## amorphous InGaZnO4, Zn atom (bonded to 4 O; 3.66 Å from the defect) at interstitial H (charge -1; as H on metal; nearest metals Zn at 1.6 Å, Ga at 1.7 Å, Zn at 3.0 Å, Zn at 3.2 Å and Ga at 3.3 Å)
r2SCAN results
remark: such values missed their lab check; a learned potential made the glass; usually not the lowest form at this charge
quadrupole coupling C_Q of ⁶⁷Zn: -28.3 MHz
field-gradient asymmetry η: 0.70